At the DFT-HSE06 level, chalcopyrite CuGaTe$_2$ [I$\bar{4}$2d, #122] (+2% [100] uniaxial strain) shows a calculated energy band gap of 1.28 eV. When unstrained CuGaTe2 (chalcopyrite, I-42d) is measured, the band gap is 1.24 eV.
According to DFT-r2SCAN, AuGeSc [F$\bar{4}$3m, #216] (under uniaxial strain of +1.6% in the [111] direction, other dimensions fixed) has a strain energy E$_s$ of 2.776 meV/atom and a stress along the uniaxial loading direction (positive for tension) of 2.913 GPa.